Simulation summary

## monoclinic Sr2Ti3O8 (space group C2/m, no. 12)
MACE-MPA-0 (machine-learned potential) results
lowest optical-branch frequency at the BZ center (negative for an imaginary mode): -81.95 1/cm